Calculated properties

| Compound | Space group | Theory | Maximum spin magnetic moment on a single atom [Bohr magnetons] |
|---|---|---|---|
| Na2B2MnO6 | R-3 | r²SCAN | 2.940 |
| AgCoTi2F11 | C2/m | PBE+U | 2.810 |